Simulation summary

CsAgBr2 (Cmcm) by r2SCAN+rVV10 shifted to the HSE06 gap → refractive index along the a axis at 589 nm 1.90, n (E ∥ b, λ = 589 nm) 1.92, refractive index n in the crystallographic c direction at λ = 589 nm 1.92
Ag3FeF7 (Cm) by r2SCAN+U shifted to the HSE06 gap → n (E ∥ b, λ = 589 nm) 0.59, refractive index n for 589 nm light polarised at 4° to the c axis 1.57, refractive index n for 589 nm light polarised nearly normal to the b–c plane 1.80
Rb4Nd3ErO8 (R-3m) by r2SCAN shifted to the HSE06 gap → refractive index perpendicular to the c axis at 589 nm 1.91, refractive index n in the crystallographic c direction at λ = 589 nm 1.83
RbVCl3 (P63/mmc) by r2SCAN+U+rVV10 shifted to the HSE06 gap → refractive index perpendicular to the c axis at 589 nm 1.75, refractive index n in the crystallographic c direction at λ = 589 nm 1.82
Pr2USe5 (Pnma) by r2SCAN+rVV10 shifted to the HSE06 gap → refractive index along the a axis at 589 nm 3.08, n (E ∥ b, λ = 589 nm) 3.53, refractive index n in the crystallographic c direction at λ = 589 nm 3.17
AgVF5 (C2/c) by r2SCAN+U shifted to the HSE06 gap → refractive index n for 589 nm light polarised at 3° to the c axis 1.61, n (E ∥ b, λ = 589 nm) 1.76, refractive index n for 589 nm light polarised nearly normal to the b–c plane 1.96
CsNaLaF5 (C2/c) by r2SCAN shifted to the HSE06 gap → refractive index n for 589 nm light polarised at 11° to the c axis 1.40, n (E ∥ b, λ = 589 nm) 1.42, 589 nm refractive index along an indicatrix axis inclined at 34° to a 1.42
Na2Cd(SO4)2 (sodium cadmium sulfate) (C2/c) by r2SCAN shifted to the HSE06 gap → refractive index n for 589 nm light polarised at 3° to the c axis 1.60, refractive index n for 589 nm light polarised nearly normal to the b–c plane 1.62, n (E ∥ b, λ = 589 nm) 1.62
C7H11NOS (P-1) by r2SCAN+rVV10 shifted to the HSE06 gap → refractive index n for 589 nm light polarised at 34° to the c axis 1.69, 589 nm refractive index along an indicatrix axis inclined at 35° to a 1.73, n (λ = 589 nm, E at 5° to b) 1.77
Li7SbO6 (R3) by r2SCAN shifted to the HSE06 gap → refractive index perpendicular to the c axis at 589 nm 1.71, refractive index n in the crystallographic c direction at λ = 589 nm 1.73
CdSn2Br6 (R-3m) by r2SCAN+rVV10 shifted to the HSE06 gap → refractive index perpendicular to the c axis at 589 nm 2.39, refractive index n in the crystallographic c direction at λ = 589 nm 2.36
PaSnI6 (C2/m) by r2SCAN+rVV10 shifted to the HSE06 gap → n (E ∥ b, λ = 589 nm) 2.15, refractive index n for 589 nm light polarised at 44° to the c axis 2.28, 589 nm refractive index along an indicatrix axis inclined at 25° to a 2.30
RbTlSiS3 (C2/m) by r2SCAN+rVV10 shifted to the HSE06 gap → 589 nm refractive index along an indicatrix axis inclined at 19° to a 2.25, n (E ∥ b, λ = 589 nm) 2.26, refractive index n for 589 nm light polarised at 53° to the c axis 2.42
CdSn2S2Br2 (C2/m) by r2SCAN+rVV10 shifted to the HSE06 gap → refractive index n for 589 nm light polarised at 13° to the c axis 2.59, n (E ∥ b, λ = 589 nm) 2.78, 589 nm refractive index along an indicatrix axis inclined at 18° to a 2.78
EuHf(PO4)2 (C2/m) by r2SCAN shifted to the HSE06 gap → n (E ∥ b, λ = 589 nm) 1.68, 589 nm refractive index along an indicatrix axis inclined at 4° to a 1.69, refractive index at 589 nm nearly normal to the ab plane 1.78
CuV6O15 (P1) by r2SCAN+U shifted to the HSE06 gap → 589 nm refractive index along an indicatrix axis inclined at 5° to a 2.23, n (λ = 589 nm, E at 34° to b) 2.56, refractive index n for 589 nm light polarised at 50° to the c axis 3.28
Cs2PtC2 (P-3m1) by r2SCAN shifted to the HSE06 gap+SOC → refractive index perpendicular to the c axis at 589 nm 2.16, refractive index n in the crystallographic c direction at λ = 589 nm 5.39
Na2Sr3PbO6 (C2/m) by r2SCAN shifted to the HSE06 gap → refractive index along a* (λ = 589 nm) 2.05, n (E ∥ b, λ = 589 nm) 2.06, refractive index n in the crystallographic c direction at λ = 589 nm 2.06
Cu2TeCl2 (P-1) by r2SCAN+rVV10 shifted to the HSE06 gap → 589 nm refractive index along an indicatrix axis inclined at 29° to a 2.11, refractive index n for 589 nm light polarised at 28° to the c axis 2.34, n (λ = 589 nm, E at 59° to b) 3.03
C15H9BrCl2O (P-1) by r2SCAN+rVV10 shifted to the HSE06 gap → n (λ = 589 nm, E at 19° to b) 1.64, 589 nm refractive index along an indicatrix axis inclined at 20° to a 1.97, refractive index n for 589 nm light polarised at 33° to the c axis 2.57
BaMg2P2 (I4/mmm) by r2SCAN shifted to the HSE06 gap → refractive index perpendicular to the c axis at 589 nm 3.22, refractive index n in the crystallographic c direction at λ = 589 nm 3.37
LiBiSnCl6 (P-31c) by r2SCAN+rVV10 shifted to the HSE06 gap → refractive index perpendicular to the c axis at 589 nm 2.22, refractive index n in the crystallographic c direction at λ = 589 nm 2.21
Pa2O4S (R-3m) by r2SCAN shifted to the HSE06 gap → refractive index perpendicular to the c axis at 589 nm 3.17, refractive index n in the crystallographic c direction at λ = 589 nm 3.16
NaSCN·2H2O (C2/c) by r2SCAN+rVV10 shifted to the HSE06 gap → n (E ∥ b, λ = 589 nm) 1.55, refractive index at 589 nm nearly normal to the ab plane 1.55, 589 nm refractive index along an indicatrix axis inclined at 9° to a 1.96